Computed values

formula	space group	system	method	remark	result
AlCu2Pt2	I4/mmm, tetragonal	lattice parameters set to Co2Cu2Al values	PBE	-	mean nearest-neighbour (NN) spacing 2.417 Å; mean distance d_avg of the 8 nearest atoms from the Pt site 2.517 Å
NiCo3Fe2	Cm, monoclinic	+2.25% isotropic strain within the (100) plane	RPBE	doubtful: it includes the strain energy of another functional's geometry	strain energy -1.767 meV per atom